DFT results

compound; space group; functional; calculated band gap [eV]
monoclinic MnAu3Zn; P21/m, #11; r2SCAN meta-GGA; 0.00
cubic Y2V2O7; Fd-3m, #227; GW (G0W0@HSE06); 2.17